Simulation summary

With r²SCAN, we obtain for Ir3B(10-14) in R-3c, #167 a γ_surf of 2.13 J m⁻².
Calculations on Mo(N3)2(0001) in P-3m1, #164 with GGA-PBEsol yield a γ_surf of 0.00 J m⁻².
Calculations on LaCuAl(11-21) in P-62m, #189 with r²SCAN+rVV10 yield a γ_surf of 1.27 J m⁻².
Calculations on the (10-14) surface of V2Mn2C3 in R-3m with r²SCAN yield a γ_surf of 1.90 J m⁻².
Calculations on a (10-10) slab of silicon dioxide (SiO2) in R-3, #148 with r²SCAN+rVV10 yield a γ_surf of 1.48 J m⁻². As measured, SiO2 (quartz, P3121) has a surface energy of 1 J/m² (single crystal, (10-10) face).
Calculations on the (132) surface of LiFeP2O7 in C2 with r²SCAN+U yield a γ_surf of 0.92 J m⁻².
Calculations on the (111) surface of antiperovskite Mn3ZnN in Pm-3m with r²SCAN yield a γ_surf of 1.69 J m⁻².
Calculations on PaTiN3(121) in Pnma, #62 with r²SCAN yield a γ_surf of 1.48 J m⁻².
Calculations on Fe2CoNi2Pt(102) in P4/mmm, #123 with r²SCAN yield a γ_surf of 2.16 J m⁻².
Calculations on a (10-1) slab of lithium tetraiodoindate (LiInI4) in P21/c, #14 with r²SCAN+rVV10 yield a γ_surf of 0.17 J m⁻².
Calculations on AlSiCN(0001) in P3m1, #156 with r²SCAN (remark: may be polar) yield a γ_surf of 3.62 J m⁻².
Calculations on ordered Zr0.5Ti0.5Mn2(111) in F-43m, #216 with GGA-PBEsol yield a γ_surf of 3.12 J m⁻².
Calculations on the (103) surface of Li3Be2As2Cl in I4/mmm with r²SCAN yield a γ_surf of 0.49 J m⁻².
Calculations on a (01-12) slab of barium borate (BaB2O4) in R3c, #161 with r²SCAN yield a γ_surf of 0.48 J m⁻².
Calculations on a (2-1-12) slab of dichromium triselenide (Cr2Se3) in P-31c, #163 with r²SCAN yield a γ_surf of 0.67 J m⁻².
With r²SCAN, we obtain for perovskite calcium tin oxide(140) a γ_surf of 1.51 J m⁻².
Calculations on half-Heusler titanium nickel stannide(110) (no spin) with r²SCAN yield a γ_surf of 2.03 J m⁻².
With r²SCAN+rVV10, we obtain for HgBeTe2(211) in P42/m, #84 a γ_surf of 0.31 J m⁻².
With r²SCAN+D4, we obtain for the (10-17) surface of As2PoSe2 in R-3m a γ_surf of 0.42 J m⁻².
With r²SCAN+D4, we obtain for the (114) surface of Au3AsSe4 in I-42m (remark: perhaps lowered by a distortion) a γ_surf of 0.14 J m⁻².
Calculations on Sr4Ca4Ti3Ge5O24(100) in I41/a, #88 with r²SCAN (remark: may be polar) yield a γ_surf of 1.32 J m⁻².
With r²SCAN+U, we obtain for V2SiO4(111) in Fd-3m, #227 a γ_surf of 2.08 J m⁻².
Calculations on CuBS2(130) in C222, #21 with r²SCAN (remark: may be polar) yield a γ_surf of 0.43 J m⁻².
Calculations on the (110) surface of MgCoNi in Imma with r²SCAN yield a γ_surf of 1.86 J m⁻².
With r²SCAN, we obtain for the (10-14) surface of ZrCo3 in R-3m a γ_surf of 2.39 J m⁻².
Calculations on Ag2HgSnTe4(105) in I-42m, #121 with r²SCAN+rVV10 yield a γ_surf of 0.40 J m⁻².
Calculations on ScMgCBr(10-13) in P63mc, #186 with r²SCAN (remark: perhaps lowered by a distortion) yield a γ_surf of 1.03 J m⁻².
Calculations on YCrCoSi2(102) in P4/nmm, #129 with r²SCAN yield a γ_surf of 1.86 J m⁻².
With r²SCAN, we obtain for Ti2ON2(110) in Iba2, #45 a γ_surf of 1.45 J m⁻².
Calculations on a (101) slab of dihafnium silicide (Hf2Si) in Fddd, #70 with r²SCAN yield a γ_surf of 2.22 J m⁻².
Calculations on Co4H(111) in Pm-3m, #221 (another cut) with r²SCAN yield a γ_surf of 2.00 J m⁻².
Calculations on TiC6(10-17) in R-3m, #166 with r²SCAN yield a γ_surf of 0.52 J m⁻².